DFT results

With DFT-PBEsol, we obtain for the band of the rock of CH3 bonded to Si (mixed with the rock of CH3 bonded to Ru and Si; one mode per cell) at the reacting site before the step Cl* + SiMe3* → SiMe3Cl (earlier: SiMe3Cl dissociates at its bond to Cl) on bare Ru(0001) surface (cell covering 1.0 square nanometres) (remark: not checked against measurements) an IR intensity per cell with the field normal to the surface of 0.6 km/mol. Calculations on a V_{O} center in InGaZnO4 (indium gallium zinc oxide) in P2/m (with an ordered cation distribution, O site with local environment 3 In + 1 Zn, mean neighbour distance 2.12 Å, net spin moment 1 μB when the charge is +1 and 0 μB when it is 0, in a metastable geometry when it is 0) with DD-r2SCAN + one-dimensional multiphonon theory with HSE06 coupling (remark: one charge is never the lowest (negative U); one vibration describes it poorly; from an extrapolated curve; near or past the s-wave limit, so it only shows fast capture; such values missed their lab check badly, and real capture can be far faster) yield an electron-capture cross section of the +1 charge state at 300 K, direct multiphonon process of 5.9e-12 cm². Calculations on the etch step (*Ge)(*Si)SiF2 + F(g) → (*Ge)SiF3 + *Si• (F• breaking the Si-Si back bond; once the site has reacted with 1 F2) on Si0.5Ge0.5(100)(2×1) with one F per dimer atom (site with one Si initially bonded to two F (1.59, 1.59 Å), one Si (2.34 Å) and one Ge (2.38 Å), cell area 1.22 nm²) with HSE06-D3(BJ)//r2SCAN+rVV10 with a ωB97M-V cluster correction (remark: not checked against measurements; one random arrangement of the alloy; the path was followed in a higher electronic state) yield an energy of the product relative to the separated reactants of -3.92 eV. With ωB97M-V//ωB97X-D3(BJ), we obtain for the gas-phase dissociative electron attachment e⁻ + RuCpEt → RuCp⁻ + C2H5 (remark: not checked against measurements; a ground state's spin is unsure) a thermodynamic threshold energy at 0 K of 2.57 eV. With r2SCAN+rVV10, we obtain for Al/1T-HfS2 monolayer with one upper-face S monovacancy (one Al atom, no substrate) (where the adatom comes to rest from above, 2D periodic sheet model with 47 atoms) a HOMO energy referenced to vacuum at the atom-bearing face of -5.01 eV and a bottom empty electronic level, measured from the vacuum level on the side where the atom sits of -4.89 eV. With harmonic transition-state theory on rev-vdW-DF2, we obtain for CHCHC(C)O* → CCHC(C)O* + H* on Mo(321) (remark: this method missed its lab check on barriers) a base-10 logarithm of the forward reaction rate constant in s⁻¹ at 200 °C of 8.7, a base-10 logarithm of the forward reaction rate constant in s⁻¹ at 300 °C of 9.5, a base-10 logarithm of the forward reaction rate constant in s⁻¹ at 400 °C of 10.1 and a 300 °C reverse rate constant per site at unit coverages, log10(k/s⁻¹) of 5.7. With RPBE on PBEsol geometries, we obtain for magnesium replacing iridium at the pure edge (1/2)⟨110⟩ dislocation in Ir in Fm-3m (1/2⟨110⟩(111) slip system, dislocation line along ⟨112⟩, one defect every 9.4 Å along the dislocation) (remark: the same calculation in r2SCAN missed its lab check in other metals) a binding energy to the dislocation (positive = attractive) of 0.75 eV. With r2SCAN+rVV10, we obtain for the reaction aniline → NHPh* + H* (by N-H scission, opening one of the surface's Si-O bonds) on amorphous SiO2 surface with 4.1 F atoms per nm² (cell footprint 1.45 nm²) (remark: this method missed its lab check on barriers; one patch of a glass that a learned potential made; the slab has a lower form) a barrier height measured from the adsorbed state of 1.41 eV and a transition-state energy relative to the separated reactants of 0.71 eV. Calculations on a C atom (bonded to 3 H and C; 3.4 Å above the adsorbate-free surface's top heavy atom; one of 3 alike) of intact adsorbed Si(OEt)4 on pristine Rh(111) (adsorbate coverage of 1.01 per nm²) with r2SCAN ΔSCF on r2SCAN+rVV10 geometries (remark: not checked against measurements) yield an initial-state part of the C 1s shift (relative to C bonded to 3 H and C in gaseous Si(OEt)4, after adding the adsorbate-free surface's work function) of 1.87 eV. With r2SCAN+rVV10, we obtain for wz-GaN with a cation-site Gd concentration of 8.33% (film orientation (0001), -1% biaxial strain, Ga44Gd4N48 simulation cell, one quasi-random structure) (remark: this method missed its lab check) a high-frequency dielectric constant perpendicular to the c axis of 5.59 and an εzz^∞ (z ∥ c) of 5.80. With r2SCAN on r2SCAN+rVV10 geometries, we obtain for an O atom (in C4CoO4; bonded to C, and to Si of the surface) of reacted Co2(CO)8 (split into 2 × C4CoO4 (on Co and Si)) on clean CoSi2(111) with the surface stacking sequence Si/Co/Si (adsorbate coverage of 0.91 per nm²) (remark: other products may be lower) a Bader atomic charge q(O) in the electronic ground state of -1.32 e, an atoms-in-molecules (AIM) charge on O with the core vacancy present and its charge counted of -0.83 e and a screening electrons gained by the adsorbate with the core hole (Bader count, which overstates charge transfer) of 0.82. With DFT-PBEsol, we obtain for polar orthorhombic (Pca21) HfO2 with Ba on 3.12% of the cation sites and compensating vacancies on 1.56% of the O sites ((111) film at +1% biaxial strain, one quasi-random Hf31BaO63 cell) (remark: not checked against measurements) a mean static dielectric constant at fixed strain of 23.6, a film k value (static, out-of-plane, fixed strain) of 22.8, an average high-frequency dielectric constant ε∞ of 5.11, a κ along the long axis a (static, fixed strain) of 21.2, a clamped static relative permittivity along b of 25.3 and an εcc(0) at fixed strain, c being the polar axis of 24.3.